Computed values

At the HSE06 hybrid DFT level, the C interstitial at SiO2/4H-SiC interfaces on the two polar faces (2.1 Å into the amorphous SiO2 from interface 1, the Si face, (0001), of 4H-SiC against SiO2, bonded to 1 O at charge +2, bonded to 1 H + 1 O + 1 Si at charge -1) (remark: one site in one model; one charge is only metastable; the defect moves or rebonds away from this site; this method missed its lab check) shows an Et − Ev (0/-1), 4H-SiC of 3.72 eV, a 0/-1 ionization level below the CBM of 4H-SiC of -0.59 eV, an ε(0/-1) − E_VBM, a-SiO2 of 5.99 eV and a trap depth below the conduction band of amorphous SiO2, 0/-1 transition of 1.48 eV.